{"formula": "cubic boron nitride", "sg": "No. 216", "case": "Si interstitial (Siᵢ), charge state +2", "xc": "DFT (r2SCAN)", "on-site IFC of Si (softest axis) [eV/Å²]": 41.1, "intermediate principal on-site spring constant k_mid of silicon [eV/Å²]": 46.0, "on-site force constant of Si along the stiffest direction [eV/Å²]": 49.4}